{"compound": "BeHgS₂ (112̄0) surface", "space_group": "R3m, no. 160", "system": "3.7 Å thick film", "method": "MS-PBEl", "remark": "doubtful: it includes the strain energy of another functional's geometry", "specific surface energy [J/m²]": -0.01}
{"compound": "Fe₃Co₄", "space_group": "R3̄m, no. 166", "method": "DFT-r2SCAN", "average DOS within approximately ±0.4 eV of the Fermi level [states/eV per atom]": 0.465, "spin polarization around the Fermi energy [%]": -48.15, "highest spin magnetic moment among all atomic sites [μB]": 3.053}
{"compound": "KZnP (112̄0) surface", "space_group": "P6̄m2, no. 187", "system": "6.0 Å thick film", "method": "DFT (LDA)", "CBM depth below vacuum [eV]": 2.80}
{"compound": "MgCdHf₂Bi₂", "space_group": "Cmcm, no. 63", "method": "WC", "average DOS within approximately ±0.4 eV of the Fermi level [states/eV per atom]": 0.475}
{"compound": "NaGaGeO4", "space_group": "I-4", "system": "neutral O interstitial, 35-atom cell, from the pure elements", "method": "DFT-PBEsol", "E_form [eV]": 1.45}
{"compound": "Ti₈CN₄", "space_group": "P4̄m2, no. 115", "system": "W substitutional on Ti (site 1 of 4), sublattice concentration 1/16", "method": "DFT-PBEsol", "ΔE_sub [eV]": 1.63}
{"compound": "Y₃Sc₂", "system": "(001)-oriented slab, t_film ≈ 8 Å, surface ∥ parent {11-21}_hex, La replacing the outermost Sc", "method": "DFT-PBEsol", "calculated VBM–CBM gap [eV]": 0.00}
{"compound": "Ti4GeSi", "space_group": "P4/mcc", "system": "(101) surface, 5.8 Å film", "method": "DFT-PBEsol", "average DOS within approximately ±0.2 eV of the Fermi level [states/eV per atom]": 1.123}
{"compound": "Au₅Cu₄", "system": "(001)-oriented slab, roughly 7 angstroms thick", "method": "DFT-PBEsol", "cell length a [angstrom]": 8.503, "mean nearest-neighbour distance [angstrom]": 2.566, "thickness excluding van der Waals radii [angstrom]": 5.486}
{"compound": "YRe4Si2", "space_group": "P42/mnm", "method": "DFT-r2SCAN", "atomic volume [Å³ per atom]": 16.0}
{"compound": "Ra₂Si", "space_group": "Fm3̄m, no. 225", "system": "Ge substitutional on Si, sublattice concentration 1/8", "method": "DFT-r2SCAN", "ΔE_sub [eV]": -0.57}
{"compound": "In3GaAl3P7", "space_group": "Cm", "system": "neutral In vacancy (site 3 of 3), 42-atom cell", "method": "DFT-r2SCAN", "mean radial displacement of the defect's first coordination shell (positive outward) [angstrom]": -0.323, "maximum change in position of a host atom [angstrom]": 0.328}
{"compound": "Co₂PtNi₃ (010) surface", "space_group": "Amm2, no. 38", "system": "5.1 Å thick film", "method": "HSEsol", "calculated VBM–CBM gap [eV]": 0.00}
{"compound": "ScSH (112̄0) surface", "space_group": "P6̄m2, no. 187", "system": "6.9 Å thick film", "method": "HSE03", "remark": "doubtful: it includes the strain energy of another functional's geometry", "specific surface energy [J/m²]": 1.12}
{"compound": "Nb₇B₆S", "space_group": "P1̄, no. 2", "system": "two dopants in close proximity", "method": "DFT-PBEsol", "average DOS within approximately ±0.4 eV of the Fermi level [states/eV per atom]": 0.374}
{"compound": "MoVS₃Se", "space_group": "Cm, no. 8", "system": "2D sheet, 1-layer slab", "method": "r²SCAN+D3(BJ)", "formation energy per atom [eV atom⁻¹]": -0.88}
{"compound": "La₂Pd₆B", "space_group": "R3̄m, no. 166", "system": "P substitutional on B, sublattice concentration 1/4", "method": "DFT-PBEsol", "average DOS within approximately ±0.4 eV of the Fermi level [states/eV per atom]": 0.331}
{"compound": "SiBiTe₃", "space_group": "R3̄, no. 148", "system": "2D sheet, 1-layer slab", "method": "r²SCAN+D3(BJ)", "harmonic average of the effective mass of holes over crystal directions [m_e]": 0.816}
{"compound": "Fe₃CoNi₆ (010) surface", "space_group": "P2₁/m, no. 11", "system": "6.0 Å thick film", "method": "DFT-r2SCAN", "mean nearest-neighbour distance [angstrom]": 2.425, "slab thickness between the outermost nuclei [angstrom]": 4.111, "shortest nearest-neighbor distance [angstrom]": 2.400}
{"compound": "NbVO₅", "space_group": "Pnma, no. 62", "system": "Mn substitutional on vanadium, sublattice concentration 1/4", "method": "DFT-r2SCAN", "total spin moment per cell [μB]": 2, "highest spin magnetic moment among all atomic sites [μB]": 1.429}
{"compound": "SrB₂C₂", "space_group": "I4/mcm, no. 140", "method": "DFT-r2SCAN", "atomic volume [Å³ per atom]": 11.9}
{"compound": "PdTa₂Te₆", "space_group": "C2/m, no. 12", "method": "r²SCAN+rVV10", "atomic volume [Å³ per atom]": 27.6}
{"compound": "ScIn2N3", "space_group": "P-3m1", "system": "(10-10) surface, 11.3 Å film", "method": "DFT (LDA)", "work function φ [eV]": 5.34}
{"compound": "Ti2N", "space_group": "P-31m", "system": "(10-11) surface, 9.7 Å film", "method": "DFT-r2SCAN", "specific surface energy [J/m²]": 2.41}
{"compound": "hcp Ni", "space_group": "P63/mmc", "system": "Zn substituting for Ni, 1 in 36", "method": "r²SCAN+rVV10", "remark": "doubtful: it includes the strain energy of another functional's geometry", "ΔE_sub [eV]": -0.42}
{"compound": "CdZn7S6Te2", "space_group": "Cm", "system": "neutral S vacancy (site 4 of 4), 32-atom cell", "method": "DFT-r2SCAN", "mean radial displacement of the defect's first coordination shell (positive outward) [angstrom]": 0.019, "maximum change in position of a host atom [angstrom]": 0.682}
{"compound": "MgScPtCu", "space_group": "F4̄3m, no. 216", "system": "neutral Pt on the Mg site, pure-element reservoirs, 32-atom supercell", "method": "DFT-PBEsol", "E_form [eV]": 0.03}
{"compound": "BaPt₂In (112̄0) surface", "space_group": "P6₃/mmc, no. 194", "system": "11.6 Å thick film", "method": "r²SCAN+SOC", "remark": "doubtful", "average DOS within approximately ±0.2 eV of the Fermi level [states/eV per atom]": 0.519}
{"compound": "Ag6Cu5Al", "space_group": "Amm2", "system": "neutral Cu vacancy (next to 4 Ag, 2 Al and 6 Cu), 36-atom cell, from the pure elements", "method": "BEEF-vdW", "remark": "doubtful: it includes the strain energy of another functional's geometry", "E_form [eV]": 0.65}
{"compound": "ZrTaCo4", "space_group": "F-43m", "system": "Al substituting for Co, 1 in 16", "method": "DFT-r2SCAN", "cell length a [angstrom]": 6.865, "average bond length at the dopant site (6 nearest neighbors) [angstrom]": 2.451, "volumetric strain based on volume per atom [%]": 0.936}
{"compound": "Zr₅Ge₃", "space_group": "P6₃/mcm, no. 193", "system": "Si substitutional on Ge, sublattice concentration 1/12", "method": "optB88-vdW", "average DOS within approximately ±0.4 eV of the Fermi level [states/eV per atom]": 0.547}
{"compound": "YZrBi", "space_group": "I4/mmm, no. 139", "method": "mBEEF", "remark": "doubtful: it includes the strain energy of another functional's geometry", "formation energy per atom [eV atom⁻¹]": -0.70}